ωB97M-V//r²SCAN+rVV10 run on surface-fluorinated bixbyite Y₂O₃(111) (F coverage: 3.1 atoms/nm²), reaction Y* + 3 F* + 3 Hhfac(g) → Y vacancy + Y(hfac)3(g) + 3 HF(g) at a top Y atom (originally bonded to 3 O and 3 F), 1.94 nm² cell (remark: r2SCAN+rVV10 missed its lab check on which materials etch) finished: overall reaction energy per atom removed = 7.01 eV
ωB97M-V//ωB97X-D3(BJ) run on gaseous SnCl2I, name: dichloroiodotin (remark: not checked against measurements) finished: vertical ionization energy = 9.09 eV, adiabatic ionization energy = 8.30 eV, adiabatic electron affinity = 4.01 eV
B2GP-PLYP-D3(BJ)//ωB97X-D3(BJ) run on InBr₃ + C₂H₄ dissociation channel of the isolated InBr₃(C₂H₄) molecule (remark: not checked against measurements) finished: bond dissociation energy at 0 K = 0.54 eV
DD-PBE0 run on V_O defect in amorphous In-Ga oxide, In/Ga = 1/2, 180-atom sample no. 6 (remark: a learned potential made the glass; not checked against measurements) finished: transition level below conduction band (+2/0, between each charge's most stable site) = 0.36 eV
LAK on r²SCAN geometries run on amorphous indium gallium zinc oxide with an atomic ratio of In:Ga:Zn = 1:3:6, O atom (bonded to 4 Zn at 1.91 to 2.21 Å), defect-free, quenched sample 1 (remark: such values missed their lab check; a learned potential made the glass) finished: quadrupole coupling C_Q of ¹⁷O = 2.99 MHz
HSE06 run on near-interface hydrogen interstitial in HfO₂/SiO₂/strained Si₀.₇₅Ge₀.₂₅(001) (lattice-matched in plane to Si), 0.5 Å into the Si0.75Ge0.25 from interface 4, the lower (001) face of Si0.75Ge0.25 against SiO2, bonded to 1 Si at charge +1, bonded to 1 Si at charge -1 (remark: one site in one model; a metastable level; this method missed its lab check; includes rebonding) finished: mass-weighted displacement ΔQ between the charge states (0/-1) = 7.6 amu^½ Å
HSE06 ΔSCF on r²SCAN+rVV10 geometries run on clean Si₀.₅Ge₀.₅(100)-p(2×2) with buckled dimers, Cl atom (in ClMoO2; bonded to Mo) of reacted MoO2Cl2 (split into ClMoO2 (on Ge and Si) and Cl (on Si)), coverage 0.82 per nm² (remark: its lab check passed, but had no case like this; one random arrangement of the alloy; other products may be lower; less sure, as electrons probably drifted into a level that the hole pulls down) finished: core-level Cl 2p3/2 binding energy (from the vacuum level of the adsorbate-free surface, calibrated to one measured line) = 204.00 eV
rev-vdW-DF2 run on reaction cod* → cyclo[CH2CH2CHCHCH2CHCHCH]* + H* on Rh(211), cod: 1,5-cyclooctadiene (remark: this method missed its lab check) finished: activation barrier from the adsorbed reactant = 0.34 eV, energy of the transition state relative to the gas-phase reactant = -2.39 eV